First-principles data

formula  system  functional  remark  isotropic hyperfine parameter a(⁶⁹Ga) [MHz]  ⁶⁹Ga anisotropic hyperfine parameter b (A∥ = a + 2b) [MHz]
GaN  titanium interstitial, charge +3, spin 1/2, about Cs symmetry, nucleus: Ga with 4 N at 1.91 to 2.01 Å, 2.81 Å from the atom with the most spin  DD-PBE0 on HSE06 geometries  the isotropic part lacks core polarization  39.4  1.27
monoclinic Ga2O3  nitrogen interstitial, charge +1, spin 1, about Cs symmetry, nucleus: Ga with 5 O at 1.91 to 2.09 Å and 1 N at 2.04 Å, 2.04 Å from the atom with the most spin, mean of 2 alike  hybrid DFT (HSE06)  the isotropic part lacks core polarization  70.3  9.94